Computed values

[DFT-HSE06] wurtzite GaN (P63mc), Mg on Ga's site next to a vacancy of N, charge +1, spin 1/2, about Cs symmetry, nucleus: Ga with 3 N at 1.89 to 1.90 Å, with the most spin, mean of 2 alike (remark: this charge is never the stable one): quadrupole coupling eQVzz/h of ⁶⁹Ga = 79.5 MHz, field-gradient asymmetry η = 0.03, net spin on the atom (in its Voronoi cell) = 0.181 electrons, net s spin on the atom (in its PAW sphere) = 0.006 electrons, net p spin on the atom (in its PAW sphere) = 0.046 electrons, net d spin on the atom (in its PAW sphere) = 0.008 electrons